DFT results

crystal	case	method	remark	stable charge across the gap of amorphous In2O3 [e]
V_O defect in the interface region of a-HfO2 on a-In2O3	0.6 Å into the amorphous In2O3 from interface 1, at a site bonded to 1 Hf + 2 In	r2SCAN meta-GGA	one site in one model; shallow levels aren't counted; a lower state of another sort isn't counted; a lower structure may be missing	2